Crystal, Space group, Case, Theory, Remark, (0/-1) charge transition level above the VBM at -2% biaxial strain in the (001) plane [eV]
4H-SiC, P63mc, "complex formed by a Be atom occupying a Si lattice site and a Ga atom occupying a Si lattice site, in its lowest form at each charge", hybrid DFT (HSE06), the spin is unsure; it may have changed its form; not checked against measurements, 0.362